Calculated properties

formula, space group, case, functional, result
BaGeO3, P-1, -, r2SCAN, elastic constant (C44) 21.5 GPa; elastic constant (C55) 15.6 GPa; elastic constant (C66) 18.5 GPa; elastic constant (C14) -3.9 GPa; elastic constant (C15) 9.4 GPa; elastic constant (C16) -3.4 GPa
I₆NbRb₂, C2/m, -, HSE06, sizes of the largest moments within atomic spheres (Nb) 0.78 μB
AlPdPtY, P-6m2, -, r2SCAN, resistivity times mean free path along worst axis 20.6 ×10⁻¹⁶ Ω m²
SrZn2F6, P-31m, -, r2SCAN, elastic constant (C11) 117 GPa; elastic constant (C12) 66.3 GPa; elastic constant (C13) 58.8 GPa; elastic constant (C33) 85.9 GPa; elastic constant (C44) 38.0 GPa; elastic constant (C15) 13.3 GPa
AsHKRb, Cm, -, r2SCAN+rVV10, mean electron mass 0.31 m_e
Ca₃Mn₂O₁₄Si₄, C2/c, -, r2SCAN+U, electron mass (along c) 5.0 m_e; electron mass (along b) 19 m_e
Ga₈Ho₃Ir₃, Immm, 193Ir Mössbauer spectroscopy, r2SCAN, mean isomer shift against Ir metal -0.22 mm/s
Te₄Ti₃, P6₃/m, -, r2SCAN+rVV10, net spin moment (with spin-orbit coupling) 0.47 μB per formula unit
Rb3AgMn2Br9, P-3m1, -, r2SCAN+U+rVV10, site moments (Ag) -0.16 μB; site moments (Mn) 4.39 μB
K2PoCl8, C2/m, -, r2SCAN shifted to the HSE06 gap + spin-orbit coupling, onset of direct absorption at 1 per μm 3.54 eV; computed onset above band gap 0.03 eV; onset of direct absorption at 10 per μm 3.54 eV; direct absorption at 589 nm 0.00 per μm; efficiency of an ideal solar cell 0.5 μm thick by direct absorption 1.1 %
In₃Sr₂Zn, Pmm2, -, r2SCAN, volume 29 Å³/atom
Mn2MoAl, Fm-3m, -, r2SCAN, energy of formation -0.1 eV/atom
GeMn₂Pt₅, Pbam, -, r2SCAN, states at Fermi level with spin-orbit coupling 0.16 per eV per atom
Sr5Te4Se, I4/mmm, -, r2SCAN+rVV10, bulk over shear modulus 1.56; longitudinal sound speed 3.84 km/s; transverse sound speed 2.26 km/s; mean sound speed 2.51 km/s; Debye temperature 226 K; minimum lattice thermal conductivity 0.43 W/(m K)
Mg2HfZn9, R-3m, -, r2SCAN, bulk modulus 94 GPa
Br₆CdCsIr, P312, -, r2SCAN+rVV10 shifted to the HSE06 gap, refractive index at long wavelengths 1.89; electronic permittivity 3.57; refractive index at 589 nm 1.95; birefringence at long wavelengths 0.038; birefringence at 589 nm 0.050; Abbe number 20
L11 CoPt, R-3m, -, r2SCAN, "sizes of spin moments (with spin-orbit coupling, Co) 2.08 μB; sizes of spin moments (with spin-orbit coupling, Pt) 0.31 μB; net spin moment (with spin-orbit coupling) 2.22 μB per formula unit"
K₂Se₆Sn₂Zn, P4/ncc, -, r2SCAN+rVV10, electron density of states mass 0.63 m_e; effective density of conduction states at 300 K 1.3e+19 per cm³; distance to the next conduction band 0.00 eV; hole mass 1.2 m_e; hole density of states mass 3.5 m_e; effective density of valence states at 300 K 1.6e+20 per cm³
CaZn₆Zr₂, P6/mmm, -, r2SCAN, nearest neighbours (Zn–Zn) 2.44 Å; nearest neighbours (Zr–Zn) 2.98 Å; nearest neighbours (Ca–Zn) 3.04 Å
O₁₂SrW₄, Im-3m, -, r2SCAN+U, mean Bader charge (Sr) 1.63 e; mean Bader charge (W) 3.11 e; mean Bader charge (O) -1.17 e
CeFe3B2, Cmmm, -, r2SCAN, reflectance (450 nm) 50 %; reflectance (550 nm) 54 %; reflectance (633 nm) 58 %; reflectance (650 nm) 58 %
NiO₈S₂Sn, C2/m, -, r2SCAN+U, mean Bader charge (Ni) 1.48 e; mean Bader charge (Sn) 1.64 e; mean Bader charge (S) 4.08 e; mean Bader charge (O) -1.41 e
MoNi₆Ti, Pmm2, -, r2SCAN, volume 11 Å³/atom
BaIn, Cmmm, -, r2SCAN, states at the Fermi level 0.60 per eV per atom
Cl₄GdNa, P-1, -, r2SCAN+rVV10, "electrons per atom (filled shells, Gd 5d) 1.6; electrons per atom (filled shells, Gd 4f) 7.1; band centre from the valence band top (filled shells, Gd 4f) -3.22 eV; electrons per atom (filled shells, Cl 3p) 5.5; band centre from the valence band top (filled shells, Cl 3p) -1.31 eV"
AuMnS₂Tl, Cmme, -, r2SCAN, energy of formation -0.6 eV/atom
Br₆Ra₂V, P2₁/c, -, r2SCAN+U+rVV10, energy above hull 7 meV/atom; density 5.50 g/cm³; formation energy with spin-orbit coupling -2.064 eV/atom
As₅La₃Ti, P6₃/mcm, -, r2SCAN, absorption of a small sphere in water (400 to 700 nm) 13 μm²/μm³; absorption of a small sphere in water (700 to 1350 nm) 4.6 μm²/μm³
NH₄Cl (ammonium chloride), P6₃mc, -, r2SCAN+rVV10, volume 16 Å³/atom
Mo₄V₅Zn, P4/mmm, -, r2SCAN, "electrons per atom (filled shells, V 3d) 3.9; band centre from the Fermi level (filled shells, V 3d) -1.61 eV; electrons per atom (filled shells, Mo 4d) 5.4; band centre from the Fermi level (filled shells, Mo 4d) -2.18 eV; electrons per atom (filled shells, Zn 3d) 9.9; band centre from the Fermi level (filled shells, Zn 3d) -7.16 eV"
MgMnV2O6, C2/c, -, r2SCAN+U shifted to the HSE06 gap, refractive index at 589 nm (at 32° from c) 2.29; refractive index at 589 nm (along b) 2.43; refractive index at 589 nm (at 41° from a) 2.69
Ba₄Cu₃O₉Sn, Pm-3n, -, r2SCAN+U, computed band gap 0.9 eV